## trigonal Ge3Pb2C3 (P3m1)
GGA-PBEsol results
E_form: 0.85 eV atom⁻¹

## wurtzite GaBi
PET-OMAD-S (machine-learned potential) results
G_VRH: 17.14 GPa
Hill-averaged Young's modulus: 44.80 GPa
elastic stiffness coefficient c11: 63.27 GPa
elastic stiffness coefficient c12: 31.19 GPa
elastic stiffness coefficient c13: 20.77 GPa
elastic stiffness coefficient c33: 75.44 GPa